1. SnPb3S2Se2 in Cm: r²SCAN mixing energy relative to Pb2SSe and Sn2SSe in the C2/m structure 2.271 meV/atom